Task: estimate the HISS result for an O vacancy near the interface of amorphous Al2O3 on SnO(001) (2.6 Å into the amorphous Al2O3 from interface 2, at a site bonded to 3 Al) (remark: one site in one model; a lower structure may be missing; the same calculation in HSE06 missed its lab check).
Answer: Fermi level position above the SnO VBM where the stable charge state changes between +2 and 0 0.29 eV